Simulation summary

Crystal	Space group	System	Functional	Remark	Result
Al4 As4 In1 P1	Imm2, orthorhombic	Ga at the Al position (Ga_{Al}) (site 2 of 4), 1 in 20	HSE06 hybrid DFT	-	calculated maximum gap around the Fermi energy 1.982 eV; calculated E_gap (HOMO-LUMO) 1.982 eV
In1 Se3 Y1	P2_1/m, monoclinic	-	GGA-PBEsol	without LO-TO splitting	highest-frequency Γ mode without LO–TO splitting 248 cm⁻¹
La3NPBi	P21/m	(010) surface, 4.3 Å film	r2SCAN+SOC	doubtful: it includes the strain energy of another functional's geometry	specific surface energy 0.77 J m⁻²
fluorite-type mercury(II) fluoride(110) surface	-	9.8 Å film	vdW-DF	-	specific surface energy 0.60 J m⁻²
Ni2 Pt4 Ti5 Zr1	Pm, monoclinic	-	HSE06 hybrid DFT	-	density of states N(E) averaged over approximately EF ± 0.4 eV 0.515 states/eV per atom
Al1 Pt2	Pnma, orthorhombic	-	r2SCAN+SOC	-	density of states N(E) averaged over approximately EF ± 0.4 eV 0.358 states/eV per atom
Li2 Na2 O4 Pt1	Cm, monoclinic	-	DFT-LDA	doubtful: a missing or small moment may come from starting with too little spin, or none	density of states N(E) averaged over approximately EF ± 0.4 eV 0.735 states/eV per atom
SiBiTe3	-	neutral Si-on-Bi antisite in a sheet, 30-atom cell	HSE06+SOC	-	E_vac − E_VBM 5.13 eV
Ba2 I2 Mg1 S2(100) surface	I4/mmm, tetragonal	7.4 Å film	TM	-	E_vac − E_VBM 4.20 eV
Cu1 Mo1(110) surface	P4/mmm, tetragonal	9.1 Å film	HISS	doubtful: it includes the strain energy of another functional's geometry	specific surface energy 2.49 J m⁻²
Al1 Hf3 N2	P6_3/mmc, hexagonal	Zn at the Al position (Zn_{Al}), 1 in 8	HSE06 hybrid DFT	-	substitution energy E_sub 0.98 eV
Ge1 P1 Pd2 Sr1	I4mm, tetragonal	Pt at the Pd position (Pt_{Pd}), 1 in 10	r2SCAN+SOC	doubtful: it includes the strain energy of another functional's geometry	substitution energy E_sub 0.01 eV
Cu7In6	R-3m	-	r2SCAN+D3(BJ)-ATM	-	volume per atom 16.3 Å^3/atom
Ag1 Br4 Cu1 Zn1	P222, orthorhombic	-	GGA-PBEsol	-	longitudinal sound velocity vl (polycrystalline) 2.522 km/s; polycrystalline shear wave velocity 1.191 km/s; Debye temperature from elastic wave velocities 133.0 K
As2 Au2 Bi1 Pd2 Sb1 Sr2	Imma, orthorhombic	-	HSE06 hybrid DFT	-	volume per atom 23.4 Å^3/atom
Re3As7	Im-3m	Ge substituting for As (next to 1 As and 3 Re), 1 in 28	r2SCAN meta-GGA	-	cell length a 8.789 Å; avg. dopant–NN distance (4 neighbors) 2.586 Å; per-atom volume change ΔV/V0 -0.266 %
Ge2 La1 Pt1	P2_1/m, monoclinic	-	HSEsol	-	density of states N(E) averaged over approximately EF ± 0.4 eV 0.316 states/eV per atom
C5 Hf4 Zr1(110) surface	I4/m, tetragonal	20.7 Å film	r2SCAN meta-GGA	-	mean distance to the closest neighbouring atom 2.254 Å; distance between the top and bottom atomic planes of the slab 19.63 Å; minimum atomic pair distance r_min 2.086 Å
B1 In1 Ir3	Pm-3m, cubic	neutral In monovacancy (V_{In}), 40-atom cell	HSE06 hybrid DFT	-	density of states N(E) averaged over approximately EF ± 0.4 eV 0.303 states/eV per atom
Ni1 Pd2	I4/mmm, tetragonal	-	MACE-MPA-0 (machine-learned potential)	-	elastic constant C44 98.88 GPa; ν (Hill average) 0.329; longitudinal sound velocity vl (polycrystalline) 4.878 km/s; polycrystalline shear wave velocity 2.464 km/s; Debye temperature from elastic wave velocities 341.2 K
Pt2B	Fddd	-	DFT-LDA	-	density of states N(E) averaged over approximately EF ± 0.4 eV 0.304 states/eV per atom
L21 NbCo2Al(110) surface	-	6.3 Å film	HSE06 hybrid DFT	-	net magnetic moment μ 0.49 Bohr magnetons per atom
Al1 Co4 Cu4 Ga2 In1 Ti4	I-42m, tetragonal	-	GGA-PBEsol	-	volume per atom 12.9 Å^3/atom
Rh2 Sn1 Y1	P6_3/mmc, hexagonal	Sb at the Sn position (Sb_{Sn}), 1 in 8	r2SCAN meta-GGA	-	substitution energy E_sub -0.31 eV
Al3 Ti2 Zn1	P6_3/mmc, hexagonal	-	HSE06 hybrid DFT	-	calculated band-gap energy 0.00 eV
Pb6 S4 Se1 Te1	Cm, monoclinic	-	r2SCAN+rVV10	-	cell length a 14.79 Å; b-axis length 4.215 Å; cell length c 12.80 Å
Mn1 O6 Ra1 Te1	P312, trigonal	neutral interstitial Ar (Ar_{i}), 27-atom cell, from the pure elements	revTPSS	doubtful: it includes the strain energy of another functional's geometry	defect formation enthalpy ΔHf 2.28 eV
Ge1 Pd1 Pt1(100) surface	I-4m2, tetragonal	9.9 Å film	rMS-RPBEl	-	calculated band-gap energy 0.00 eV
γ-MoC	P-6m2	Ga substituting for Mo, 1 in 18	rev-vdW-DF2	-	density of states N(E) averaged over approximately EF ± 0.4 eV 0.305 states/eV per atom
VW2Cr3	P4/mmm	(110) surface, 4.2 Å film	vdW-DF-cx	-	calculated band-gap energy 0.00 eV
Ga1 In5 N4 Sb2	Cm, monoclinic	As at the N position (As_{N}) (site 3 of 4), 8.33% As	GGA-PBEsol	doubtful: this method may have relaxed the cell to another structure than the given one	density of states N(E) averaged over approximately EF ± 0.4 eV 0.210 states/eV per atom
Ba1 P2 Zr1(11-20) surface	R-3m, rhombohedral	7.8 Å film	GGA-PBEsol	-	E_vac − E_VBM 3.38 eV